Simulation summary

r²SCAN-D4//ωB97X-D3(BJ) predicts that gaseous GaMe2(CF3) (name: dimethyl(trifluoromethyl)gallium) (remark: this method's mean absolute error is over its lab check's limit) has a vertical IP of 9.84 eV.
r²SCAN-D4//ωB97X-D3(BJ) gives gaseous GeMe4 (name: tetramethylgermane) (remark: not checked against measurements) a vertical IP of 9.64 eV and an adiabatic ionization potential of 8.77 eV.
r²SCAN-D4//ωB97X-D3(BJ) predicts that gaseous AlBr3(PMe3) (name: tribromo(trimethylphosphine)aluminium) (remark: not checked against measurements) has a vertical IP of 9.01 eV, an adiabatic ionization potential of 8.73 eV, an EA_ad of 0.30 eV and a vertical detachment energy of the anion of 1.76 eV.
PBE0-D3(BJ)//ωB97X-D3(BJ) predicts that gaseous HN3 (name: hydrazoic acid) has a vertical IP of 10.74 eV and an adiabatic ionization potential of 10.66 eV.
CCSD(T)//ωB97X-D3(BJ) predicts that gaseous C2F2 (name: difluoroacetylene) has a vertical IP of 11.46 eV, an adiabatic ionization potential of 11.13 eV and an EA_ad of 0.61 eV.
PBE0-D3(BJ)//ωB97X-D3(BJ) gives gaseous RuBr (name: ruthenium monobromide) (remark: not checked against measurements; includes a large, rough spin-orbit shift) a vertical IP of 8.16 eV, an adiabatic ionization potential of 8.06 eV and an EA_ad of 1.36 eV.
ωB97M-V//ωB97X-D3(BJ) gives gaseous Zn(NEt2) (name: (diethylamido)zinc) (remark: not checked against measurements) a vertical IP of 7.33 eV, a vertical EA of 1.05 eV, an EA_ad of 1.34 eV and a vertical detachment energy of the anion of 1.67 eV.
ωB97M-V//ωB97X-D3(BJ) predicts that gaseous MoMeF2 (name: difluoro(methyl)molybdenum) (remark: not checked against measurements) has a vertical IP of 8.86 eV, an adiabatic ionization potential of 8.49 eV, a vertical EA of 0.71 eV, an EA_ad of 1.03 eV and a vertical detachment energy of the anion of 1.82 eV.
r²SCAN-D4//ωB97X-D3(BJ) predicts that gaseous GaMe2(NSi2H6) (name: (disilylamido)dimethylgallium) (remark: this method's mean absolute error is over its lab check's limit) has a vertical IP of 8.95 eV.
CCSD(T)//ωB97X-D3(BJ) predicts that gaseous CuEt (name: ethylcopper) (remark: not checked against measurements) has a vertical IP of 8.40 eV, an adiabatic ionization potential of 8.14 eV, a vertical EA of 0.33 eV, an EA_ad of 0.37 eV and a vertical detachment energy of the anion of 0.40 eV.
PBE0-D3(BJ)//ωB97X-D3(BJ) predicts that gaseous Te(SiMe3)2 (name: bis(trimethylsilyl)tellurium) (remark: not checked against measurements) has a vertical IP of 7.57 eV and an adiabatic ionization potential of 7.25 eV.
CCSD(T)//ωB97X-D3(BJ) gives gaseous SiH3OO (name: silylperoxyl radical) (remark: not checked against measurements) a vertical IP of 10.54 eV, a vertical EA of 1.16 eV, an adiabatic electron affinity including structural rearrangement of the anion of 2.75 eV and a VDE of the anion after isomerisation of 3.82 eV.
B2GP-PLYP-D3(BJ)//ωB97X-D3(BJ) gives gaseous SiFClBr2 (name: dibromochlorofluorosilane) a vertical IP of 11.07 eV and an adiabatic ionization potential of 10.64 eV.
PBE0-D3(BJ)//ωB97X-D3(BJ) gives gaseous Ru(CO)2 (name: dicarbonylruthenium) (remark: not checked against measurements) a vertical IP of 7.56 eV, an adiabatic ionization potential of 7.44 eV, a vertical EA of 0.99 eV, an EA_ad of 1.37 eV and a vertical detachment energy of the anion of 1.97 eV.
PBE0-D3(BJ)//ωB97X-D3(BJ) gives gaseous InCl2(Me-amd) (name: dichloro(N,N'-dimethylacetamidinato)indium) (remark: not checked against measurements) a vertical IP of 8.35 eV, an adiabatic ionization potential of 7.96 eV, an EA_ad of 1.09 eV and a vertical detachment energy of the anion of 2.48 eV.
ωB97M-V//ωB97X-D3(BJ) predicts that gaseous SnMe3(NMe2) (name: (dimethylamido)trimethyltin) (remark: not checked against measurements) has a vertical IP of 7.62 eV and an adiabatic ionization potential of 6.99 eV.